Computed values

When Zr2NbMo3 (R-3m) is calculated with HSE06 hybrid DFT, the calculated band-gap energy is 0.00 eV.

When Pd4CuIn5 (P3m1, no. 156) (biaxially strained by -1% in the (0001) plane) is calculated with r2SCAN meta-GGA, the calculated band-gap energy is 0.00 eV.